Simulation summary

HSE06 gives P1 Pt3 Y1 [#99] (-3% biaxial strain in the (001) plane, other dimensions held) a lowest optical phonon at the zone centre (negative if imaginary) of 90.03 cm⁻¹.

PET-MAD-S 1.6 (machine-learned potential) predicts that Cd3 S1 Se1 Te1 [#8] has a transverse speed of sound in a polycrystal of 1.659 km/s and an elastic Debye temperature of 179.6 K.

HSE06 gives LaRu2GeP [I4mm] (remark: without LO-TO splitting) a highest zone-center phonon frequency of 364 cm-1.

GGA-PBEsol gives Al1 Cu1 Mn1 [#129] a density of states within about 0.2 eV of the Fermi level of 0.628 states/eV per atom, a shear modulus (Hill average) of 88.97 GPa, a Young's modulus (Hill average) of 228.9 GPa, an elastic constant C11 of 277.3 GPa, an elastic constant C12 of 130.1 GPa and an elastic constant C13 of 153.9 GPa.

PET-MAD-S 1.6+D3(BJ) (machine-learned potential) predicts that Cu2SnBr6 [R-3] (at 8 GPa) (remark: without LO-TO splitting) has a highest zone-center phonon frequency of 233 cm-1.

DD-RSH-CAM predicts that BaMg3S4 [P63/mmc] (on the lattice of BaMg3Se4) has a theoretical band gap of 3.31 eV.

GGA-PBEsol gives Al1 C3 N1 Sn3 [#6] a formation energy of 0.36 eV/atom.

AM05 gives NaO3 [Imm2] a density of states within about 0.2 eV of the Fermi level of 0.350 states/eV per atom and a mean Fermi velocity of 2.150 10⁵ m/s.

r²SCAN predicts that In1 N4 Sc1 Y2 [#123] (+1.5% biaxial strain in the (001) plane) (remark: without LO-TO splitting) has a highest zone-center phonon frequency of 512 cm-1.

mBEEF gives Ti2Ta2Ru [I4/mmm] a formation energy of -0.30 eV/atom.

vdW-DF-cx predicts that Hg2 Rh3 Sb1 [#164] has a theoretical band gap of 0.00 eV.

GGA-PBEsol gives Ir2 Si3 Ti3 [#189] a bulk modulus of 178 GPa.

optB88-vdW predicts that Ca2 Cu3 Y1 [#123] has a density of states within about 0.2 eV of the Fermi level of 0.757 states/eV per atom.

GGA-PBEsol predicts that Ag2 In1 Sb1 [#166] has a formation energy of 0.10 eV/atom.

MACE-MPA-0 (machine-learned potential) gives C1 Mg1 Ni1 Rh2 [#123] an elastic constant C44 of 54.21 GPa, a Poisson's ratio (Hill average) of 0.317, a longitudinal speed of sound in a polycrystal of 5.748 km/s, a transverse speed of sound in a polycrystal of 2.979 km/s and an elastic Debye temperature of 428.3 K.

GGA-PBEsol gives AlBNSb [Pmm2] a bulk modulus of 101 GPa.